| Compound | Symmetry | Case | Theory | Remark | Conduction-band effective mass [m0] | expt. |
|---|---|---|---|---|---|---|
| β-cristobalite SiO₂ | No. 122 | - | DFT (PBEsol) | - | 0.55 | SiO2 (amorphous): electron mass = 0.5 m_e (film, tunnelling effective mass, thermally grown thin oxide, Fowler-Nordheim tunnelling) |
| rhombohedral CaAsH | No. 160 | - | SCAN+rVV10 | - | 0.35 | - |
| ZnSiO3 | R3c | - | DFT (LDA) | - | 0.34 | - |
| zinc-blende ZnSe | F-43m | - | r²SCAN+D3(BJ) | - | 0.13 | electron mass = 0.14 m_e (zincblende, 300 K) |
| cubic AlNbO₄ | No. 227 | - | BLYP | doubtful | 2.22 | - |
| tetragonal In₂BrCl | No. 123 | 1:1 superlattice | TASK | - | 0.36 | - |
| hexagonal Rb₂Zn₂AsP | No. 187 | 1:1 superlattice | hybrid DFT (HSE06) | - | 0.13 | - |
| tetragonal FrCsPtH₂ | No. 107 | 1:1 superlattice | vdW-DF2 | - | 0.37 | - |
| tetragonal CeSnO₄ | No. 123 | 1:1 superlattice | WC | - | 0.27 | - |
| monoclinic Mg₂SnSiN₄ | No. 8 | 1:1 superlattice | DFT (r2SCAN) | - | 0.26 | - |
| monoclinic Cu₂C₂N₂SeS | No. 7 | 2:2 superlattice | hybrid DFT (HSE06) | - | 0.49 | - |
| GaVO4 | P2/c | - | BEEF-vdW | - | 1.43 | - |
| Bi2Se2ICl | P3m1 | 1 + 1 superlattice | DFT (LDA) | - | 0.37 | - |
| K2CAs2 | C2/m | - | DFT (PBEsol) | doubtful | 1.21 | - |
| triclinic ScGaNb₂O₈ | No. 2 | 2:2 superlattice | DFT (r2SCAN) | doubtful | 2.01 | - |
| monoclinic Ba₄AgAuO₄F₂ | No. 12 | - | mBJ | doubtful | 1.01 | - |